First-principles data

the gas-phase dissociation Ru(chd)(CO)2 → Ru(chd)(CO) + CO (chd: 1,3-cyclohexadiene) was studied in B2GP-PLYP-D3(BJ)//ωB97X-D3(BJ) (remark: not checked against measurements), where its 0 K bond dissociation energy equals 2.03 eV.
the gas-phase dissociation TiCpMe → TiCp + CH3 was studied in CCSD(T)//ωB97X-D3(BJ) (remark: not checked against measurements; a ground state's spin is unsure), where its 0 K bond dissociation energy equals 3.05 eV.
Within r²SCAN-D4//ωB97X-D3(BJ), the gas-phase dissociation Si(NEtMe)(OMe)2 → Si(OMe)2 + NEtMe (remark: not checked against measurements) is found to have a 0 K bond dissociation energy of 1.97 eV.
Sb(CF3)2(g) dissociating to Sb(CF3)(g) and CF3(g) was studied in r²SCAN-D4//ωB97X-D3(BJ) (remark: not checked against measurements), where its 0 K bond dissociation energy equals 2.05 eV.
the gas-phase dissociation SiHFBr → SiHBr + F was studied in B2GP-PLYP-D3(BJ)//ωB97X-D3(BJ) (remark: not checked against measurements), where its 0 K bond dissociation energy equals 5.11 eV.
the gas-phase dissociation NEt2 → CH3CH2NCH2 + CH3 (parent molecule: diethylaminyl radical) was studied in CCSD(T)//ωB97X-D3(BJ) (remark: not checked against measurements), where its 0 K bond dissociation energy equals 0.94 eV.
the gas-phase dissociation Hacnac → CH3NHC(CH2)CHC(O)CH3 + H (parent molecule: 4-methylamino-3-penten-2-one) was studied in r²SCAN-D4//ωB97X-D3(BJ) (remark: not checked against measurements), where its 0 K bond dissociation energy equals 3.67 eV.
the gas-phase dissociation GeMe2(NH2)2 → GeMe(NH2)2 + CH3 was studied in ωB97M-V//ωB97X-D3(BJ) (remark: not checked against measurements), where its 0 K bond dissociation energy equals 3.33 eV.
the gas-phase dissociation BMe(AsH3) → B(AsH3) + CH3 was studied in CCSD(T)//ωB97X-D3(BJ) (remark: not checked against measurements; a ground state's spin is unsure), where its 0 K bond dissociation energy equals 3.71 eV.
the gas-phase dissociation Ru(EtCp)(CO) → Ru(CO) + EtCp was studied in PBE0-D3(BJ)//ωB97X-D3(BJ) (remark: not checked against measurements), where its 0 K bond dissociation energy equals 3.49 eV.
the gas-phase dissociation ZnMe(OSiH3) → ZnMe + SiH3O was studied in ωB97M-V//ωB97X-D3(BJ) (remark: not checked against measurements), where its 0 K bond dissociation energy equals 4.66 eV.
the Nb(NH2)2 + O channel of gas-phase NbO(NH2)2 dissociation was studied in ωB97M-V//ωB97X-D3(BJ) (remark: not checked against measurements), where its 0 K bond dissociation energy equals 7.73 eV.
RuH2(CO)(g) dissociating to RuH2(g) and CO(g) was studied in PBE0-D3(BJ)//ωB97X-D3(BJ) (remark: not checked against measurements), where its 0 K bond dissociation energy equals 2.54 eV.
the gas-phase dissociation InHMe2 → InMe2 + H was studied in CCSD(T)//ωB97X-D3(BJ) (remark: not checked against measurements), where its 0 K bond dissociation energy equals 3.02 eV.
Within ωB97M-V//ωB97X-D3(BJ), the C2H3 + Cl channel of gas-phase C2H3Cl dissociation (parent molecule: chloroethylene) (remark: not checked against measurements) is found to have a 0 K bond dissociation energy of 4.07 eV.
the gas-phase dissociation Mo(O)Me → MoO + CH3 was studied in ωB97M-V//ωB97X-D3(BJ) (remark: not checked against measurements), where its 0 K bond dissociation energy equals 2.89 eV.
the gas-phase dissociation BCl2(StBu) → BCl2 + StBu was studied in r²SCAN-D4//ωB97X-D3(BJ) (remark: not checked against measurements), where its 0 K bond dissociation energy equals 4.19 eV.
the gas-phase dissociation MoCl3 → MoCl2 + Cl was studied in CCSD(T)//ωB97X-D3(BJ) (remark: not checked against measurements), where its 0 K bond dissociation energy equals 3.93 eV.
Within r²SCAN-D4//ωB97X-D3(BJ), the gas-phase dissociation ZnEt2(PMe3) → ZnEt2 + PMe3 (remark: not checked against measurements) is found to have a 0 K bond dissociation energy of 0.39 eV.
the InHCl + Cl channel of gas-phase InHCl2 dissociation was studied in r²SCAN-D4//ωB97X-D3(BJ) (remark: not checked against measurements), where its 0 K bond dissociation energy equals 3.86 eV.
Within PBE0-D3(BJ)//ωB97X-D3(BJ), the gas-phase dissociation ZrCpMe3 → ZrMe3 + Cp (remark: not checked against measurements) is found to have a 0 K bond dissociation energy of 4.33 eV.
the gas-phase dissociation SnEtCl → SnCl + C2H5 was studied in r²SCAN-D4//ωB97X-D3(BJ) (remark: not checked against measurements), where its 0 K bond dissociation energy equals 1.94 eV.
the gas-phase dissociation YHEt2 → YEt2 + H was studied in ωB97M-V//ωB97X-D3(BJ) (remark: not checked against measurements), where its 0 K bond dissociation energy equals 3.23 eV.
the C2H5 + H channel of gas-phase C2H6 dissociation (parent molecule: ethane) was studied in CCSD(T)//ωB97X-D3(BJ) (remark: not checked against measurements), where its 0 K bond dissociation energy equals 4.28 eV.